First-principles data

formula	system	method	remark	reverse activation barrier from the separately adsorbed products [eV]
the reaction SiH4* → SiH3* + H* on Si-terminated TaSi2(10-12) precovered with 6.5 I per nm²	1.53 nm² cell	optB88-vdW//rev-vdW-DF2	the same calculation in rev-vdW-DF2 missed its lab check on clean surfaces' barriers; the surface itself rearranges; the layer rearranges into a higher form than its reference, and a lower one may exist; an adsorbed state may be short-lived; the barrier may be far too high, as the path may not begin at the reactant's lowest pose; the search may have missed a lower arrangement of the layer; getting through the layer probably has a higher barrier	0.34